First-principles data

Crystal; Space group; System; Theory; Result; experiment
GeS; R-3m; -; HSE06, on the structure from r²SCAN+rVV10, of the electrons alone, at long wavelengths; "birefringence in HSE06 1.422; refractive index in HSE06 3.442"; GeS (Pnma): refractive index = 3.48 (at 589 nm)
O6 Si2 Sn1; C2/c, no. 15; -; DFT (r2SCAN); bulk modulus 109 GPa; -
TaNb2O6; P42/mnm; -; DFT (r2SCAN); bulk modulus 243 GPa; -
Co7 Hf1; P4/mmm, no. 123; -; DFT (r2SCAN); net magnetic moment 1.31 μB per atom; Co7 Hf1 (hexagonal): saturation moment per atom = 0.997 μB
Sc2O3 (scandium(III) oxide); R-3c, no. 167; -; hybrid DFT (HSE06); "theoretical least direct gap 6.19 eV; density 3.94 g/cm³; energy above competing phases 40 meV/atom"; "Sc2O3 (Ia-3): density = 3.864 g/cm³ (powder, given as specific gravity); Sc2O3 (cubic, Ia-3): band gap = 6.0 eV"
Ag1 Cs1 Te3 Y1; Cmcm, no. 63; (010)-oriented surface; r²SCAN+rVV10; work function 2.87 eV; -
Au1 Ra1; Pm-3m, no. 221; (211)-oriented surface; DFT (r2SCAN); work function 2.26 eV; -
AgZn2InTe4; I-42m; -; hybrid DFT (HSE06); theoretical band gap 1.52 eV; -